Simulation summary

Compound	System	Theory	Remark	Log10 of the rate of crossing the barrier in s⁻¹ (from the gas at 1 Torr, per free site, 25 °C)	Log10 of the rate of crossing the barrier in s⁻¹ (from the gas at 1 Torr, per free site, 250 °C)	Log10 of the rate of crossing the barrier in s⁻¹ (from the gas at 1 Torr, per free site, 600 °C)
clean Si(100)-p(2×2) with buckled dimers	etch step CHF3(g) → CHF2 (on 1 Si) + F (on 1 Si) (CHF3 breaking its C-F bond), surface area of 1.18 nm² per cell	transition-state theory on RPBE//r²SCAN+rVV10	not checked against measurements	-13.7	-7.0	-3.2